Calculated properties

| crystal | symmetry | case | functional | calculated band gap E_g [eV] | experiment |
|---|---|---|---|---|---|
| orthorhombic gallium(III) sulfide | No. 44 | at 2 GPa | GW (G₀W₀@PBE) | 2.94 | Ga2S3 (Cc) at ambient pressure: band gap = 3.2 eV |